First-principles data

formula, symmetry, method, result, lab value
monoclinic Rh3Te4, "C2/m, #12", DFT (r2SCAN), density 8.75 g/cm^3; decomposition energy ΔEd (compound minus competing phases) -1 meV per atom; E_coh 4.06 eV per atom; DOS at EF 0.41 per eV per atom, -
orthorhombic AcPtInSn2, "Imm2, #44", DFT (r2SCAN), density 9.78 g/cm^3; decomposition energy ΔEd (compound minus competing phases) 7 meV per atom; E_coh 4.38 eV per atom; DOS at EF 0.32 per eV per atom, -
rhombohedral Sc4C2PI, "R-3m, #166", DFT (r2SCAN), density 4.30 g/cm^3; decomposition energy ΔEd (compound minus competing phases) 41 meV per atom; E_coh 5.52 eV per atom; DOS at EF 0.10 per eV per atom, -
orthorhombic CaZrO3, Pnma, r²SCAN+rVV10, density 4.65 g/cm^3; decomposition energy ΔEd (compound minus competing phases) -20 meV per atom; E_coh 7.00 eV per atom, "density 4.621 g/cm³ (perovskite type, X-ray cell volume)"
Cs2PdCd6, C2/m, r²SCAN+rVV10, density 5.28 g/cm^3; E_coh 1.65 eV per atom; DOS at EF 0.486 per eV per atom, -
La2C2Te, P21/c, r²SCAN+rVV10, density 5.95 g/cm^3; decomposition energy ΔEd (compound minus competing phases) 26 meV per atom; E_coh 6.26 eV per atom; DOS at EF 0.20 per eV per atom, -
orthorhombic ThTc2B2, "Fddd, #70", DFT (PBEsol), density 9.98 g/cm^3; DOS at EF 0.82 per eV per atom, -
tetragonal ZrTiSi, "I4/mmm, #139", r²SCAN+rVV10, density 5.25 g/cm^3; E_coh 6.07 eV per atom; DOS at EF 0.503 per eV per atom, -
Be3Al2Si6O18 beryl, -, DFT (PBEsol), density 2.61 g/cm^3, "density 2.72 g/cm³ (beryl (emerald), single crystal)"
zinc aluminate spinel, -, DFT (r2SCAN), density 4.62 g/cm^3; decomposition energy ΔEd (compound minus competing phases) -66 meV per atom; E_coh 5.76 eV per atom, "density 4.59 g/cm³ (spinel, X-ray density)"
tetragonal SrScGe, "I4/mmm, #139", DFT (PBE), density 4.11 g/cm^3; decomposition energy ΔEd (compound minus competing phases) 65 meV per atom; E_coh 3.76 eV per atom; DOS at EF 0.40 per eV per atom, -
orthorhombic Cs4ZnO3, "Aea2, #41", DFT (r2SCAN), density 4.53 g/cm^3; decomposition energy ΔEd (compound minus competing phases) 43 meV per atom; E_coh 2.89 eV per atom, -